Computed values

We ran LDA on RhAl (space group P4/mmm) and found that its density of states within about 0.2 eV of the Fermi level is 0.277 states/eV per atom, its mean Fermi velocity is 5.315 10⁵ m/s, its Drude plasma energy (mean over directions) is 5.032 eV, its Drude plasma energy (in the basal plane) is 5.006 eV, its Drude plasma energy (along c) is 5.082 eV and its resistivity times mean free path, ρλ (mean over directions) is 16.55 10⁻¹⁶ Ω m².
When BaPdAgIn (space group R3m, no. 160) is calculated with MACE-MPA-0 (machine-learned potential), the elastic constant C44 is 11.39 GPa, the Poisson's ratio (Hill average) is 0.295, the longitudinal speed of sound in a polycrystal is 2.898 km/s, the transverse speed of sound in a polycrystal is 1.563 km/s and the elastic Debye temperature is 170.5 K.
When AgCu5 (space group P-62m) (on the lattice of AgZn5) is calculated with r2SCAN, the mean distance to the nearest neighbour is 2.600 Å and the mean distance from the Cu site to its 12 nearest neighbours is 2.739 Å.
When Al3Ga2Sb2As3 (space group Cm, no. 8) (+0.5% biaxial strain in the (001) plane) is calculated with HSE06, the volume is 25.4 Å³ per atom.
When Mg2In2O5 (space group R3m, no. 160) (+3% uniaxial strain along [0001]) is calculated with PBEsol+D3(BJ), the volume is 13.2 Å³ per atom.
We ran LDA on Pb3SnSe4 (space group R-3m, no. 166) (-3% biaxial strain in the (0001) plane, other dimensions held) and found that its energy relative to the unstrained cell is 21.11 meV/atom and its mean in-plane stress, positive in tension is -4.497 GPa.
We ran r2SCAN+D3(BJ) on HfTiO6 (space group Pm, no. 6) and found that its mean distance from the O site to its first shell of neighbours is 1.902 Å.
When Ga6AlP5As2 (space group R3m) is calculated with PBEsol, the lowest optical phonon at the zone centre (negative if imaginary) is 41.03 cm⁻¹, the mean lattice thermal conductivity at 300 K is 35.49 W/(m K), the lattice thermal conductivity across the c axis at 300 K is 40.27 W/(m K), the lattice thermal conductivity along the c axis at 300 K is 25.95 W/(m K) and the mean lattice thermal conductivity at 300 K with a single isotope of each element is 36.63 W/(m K).